Simulation summary

r²SCAN+rVV10 predicts that CaGa2I8 (space group C2/m) (remark: elastically unstable) has a ρ of 4.19 g/cm³.

r²SCAN+rVV10 gives AgTe2Se3 (space group I4/mmm) (remark: elastically unstable) a ρ of 6.53 g/cm³.

DFT (r2SCAN) predicts that η-Ta2N3 (space group Pnma) has a ρ of 13.5 g/cm³.

DFT (r2SCAN) gives Ga7In6 (space group R-3m) a ρ of 6.84 g/cm³.

DFT (r2SCAN) gives Ga2Pt4MnMg (space group C2/m) (remark: elastically unstable) a ρ of 13.9 g/cm³.

r²SCAN+rVV10 gives In4SeS5 (space group Pmmn) a ρ of 4.77 g/cm³.

DFT (r2SCAN) predicts that hexagonal pentaniobium trisilicide has a ρ of 7.02 g/cm³. In the lab, it shows a density of 7.05 g/cm³ (hexagonal, stabilized by carbon, nitrogen and boron).

DFT (r2SCAN) predicts that Co2MnCr (space group P4/mmm) (remark: elastically unstable) has a ρ of 7.81 g/cm³.